DFT results

At the DFT (LDA) level, RbLiO in P6_3/mmc (remark: doubtful) shows a hole mass (harmonic mean over directions) of 1.533 m_e. At the DFT (PBE) level, In4Ga4P5As3 in Cm (under uniaxial strain of +1.6% in the [010] direction) (remark: doubtful: the gap is so narrow that the bands may be inverted) shows a hole mass (harmonic mean over directions) of 0.057 m_e. According to DFT (PBE), KAu3S2 in C2/m (biaxially strained by -2.25% in the (001) plane) (remark: doubtful) has a hole mass (harmonic mean over directions) of 0.339 m_e. According to DFT (PBEsol), In2GaAlO6 in R3 (remark: doubtful) has a hole mass (harmonic mean over directions) of 1.855 m_e.